Calculated properties

1. CsSi3As3 in Pbam: r2SCAN+rVV10 5p orbital population per Cs atom (occupied states) 6.0, mean energy of the filled cesium 5p states measured from the valence band edge -8.90 eV, 3p orbital population per Si atom (occupied states) 2.6, 4s orbital population per As atom (occupied states) 1.6, mean energy of the filled arsenic 4s states measured from the valence band edge -10.37 eV, 4p orbital population per As atom (occupied states) 3.7
2. NdNi9Si2 in I41/amd: DFT (r2SCAN) 5d orbital population per Nd atom (occupied states) 2.4, mean energy of the filled neodymium 5d states measured from the Fermi level -2.84 eV, 3d orbital population per Ni atom (occupied states) 8.9, mean energy of the filled nickel 3d states measured from the Fermi level -1.98 eV, 3p orbital population per Si atom (occupied states) 3.1, mean energy of the filled silicon 3p states measured from the Fermi level -4.77 eV
3. Bi2CuIrO6 in P-1: r2SCAN+U 5d orbital population per Ir atom (occupied states) 6.7, mean energy of the filled iridium 5d states measured from the Fermi level -3.55 eV, 2p orbital population per O atom (occupied states) 5.0, mean energy of the filled oxygen 2p states measured from the Fermi level -4.27 eV
4. TiVSb in Pmmn: DFT (r2SCAN) 5p orbital population per Sb atom (occupied states) 3.8, mean energy of the filled antimony 5p states measured from the Fermi level -4.07 eV
5. C10H15ClN4O2S in P-1: r2SCAN+rVV10 2p orbital population per C atom (occupied states) 2.6, mean energy of the filled carbon 2p states measured from the valence band edge -5.70 eV, 1s orbital population per H atom (occupied states) 0.6, mean energy of the filled hydrogen 1s states measured from the valence band edge -6.14 eV, 2p orbital population per O atom (occupied states) 4.6, mean energy of the filled oxygen 2p states measured from the valence band edge -4.80 eV
6. Ca2Rh3ZnGa4 in P-4m2: DFT (r2SCAN) 4d orbital population per Rh atom (occupied states) 8.6, mean energy of the filled rhodium 4d states measured from the Fermi level -2.44 eV, 3d orbital population per Zn atom (occupied states) 9.9, mean energy of the filled zinc 3d states measured from the Fermi level -7.68 eV, 4s orbital population per Ga atom (occupied states) 1.3, mean energy of the filled gallium 4s states measured from the Fermi level -6.81 eV
7. BiScS2 in C2/c: r2SCAN+rVV10 6s orbital population per Bi atom (occupied states) 1.9, mean energy of the filled bismuth 6s states measured from the Fermi level -10.90 eV, 6p orbital population per Bi atom (occupied states) 2.7, mean energy of the filled bismuth 6p states measured from the Fermi level -2.94 eV, 3d orbital population per Sc atom (occupied states) 1.6, 3p orbital population per S atom (occupied states) 4.8
8. SrCaCu2Si2 in P-3m1: DFT (r2SCAN) 3d orbital population per Cu atom (occupied states) 9.7, mean energy of the filled copper 3d states measured from the Fermi level -3.12 eV, 3p orbital population per Si atom (occupied states) 3.8, mean energy of the filled silicon 3p states measured from the Fermi level -1.85 eV
9. Ta6Nb in R-3: DFT (r2SCAN) 5d orbital population per Ta atom (occupied states) 4.0, mean energy of the filled tantalum 5d states measured from the Fermi level -1.71 eV, 4d orbital population per Nb atom (occupied states) 4.3, mean energy of the filled niobium 4d states measured from the Fermi level -1.64 eV
10. NaSrYBr6 in P-31c: r2SCAN+rVV10 4d orbital population per Y atom (occupied states) 1.7, 4p orbital population per Br atom (occupied states) 5.6, mean energy of the filled bromine 4p states measured from the valence band edge -1.28 eV
11. Hf3Pd12Al in P4/mmm: DFT (r2SCAN) 5d orbital population per Hf atom (occupied states) 2.7, mean energy of the filled hafnium 5d states measured from the Fermi level -3.37 eV, 4d orbital population per Pd atom (occupied states) 9.3, mean energy of the filled palladium 4d states measured from the Fermi level -3.25 eV, 3p orbital population per Al atom (occupied states) 1.9, mean energy of the filled aluminum 3p states measured from the Fermi level -4.00 eV
12. La2Zn15In2 in R-3m: DFT (r2SCAN) 5d orbital population per La atom (occupied states) 3.3, mean energy of the filled lanthanum 5d states measured from the Fermi level -2.37 eV, 4f orbital population per La atom (occupied states) 0.2, mean energy of the filled lanthanum 4f states measured from the Fermi level -1.56 eV, 3d orbital population per Zn atom (occupied states) 10, mean energy of the filled zinc 3d states measured from the Fermi level -7.88 eV
13. Y3Rh9B2As in P-3m1: DFT (r2SCAN) 4s orbital population per As atom (occupied states) 1.4, mean energy of the filled arsenic 4s states measured from the Fermi level -13.04 eV, 4p orbital population per As atom (occupied states) 3.3, mean energy of the filled arsenic 4p states measured from the Fermi level -5.30 eV
14. Ca6YSe8 in Fm-3m: r2SCAN+rVV10 4d orbital population per Y atom (occupied states) 1.9, 4p orbital population per Se atom (occupied states) 5.2, mean energy of the filled selenium 4p states measured from the Fermi level -1.33 eV
15. Y2MnPt3Ge4 in P-4m2: DFT (r2SCAN) 4s orbital population per Ge atom (occupied states) 1.4, mean energy of the filled germanium 4s states measured from the Fermi level -9.29 eV, 4p orbital population per Ge atom (occupied states) 3.0, mean energy of the filled germanium 4p states measured from the Fermi level -3.85 eV
16. CsYPuBr6 in P-31c: r2SCAN+U 5p orbital population per Cs atom (occupied states) 6.0, mean energy of the filled cesium 5p states measured from the valence band edge -10.40 eV, 4d orbital population per Y atom (occupied states) 1.5, mean energy of the filled yttrium 4d states measured from the valence band edge -5.44 eV, 6d orbital population per Pu atom (occupied states) 1.0, mean energy of the filled plutonium 6d states measured from the valence band edge -5.24 eV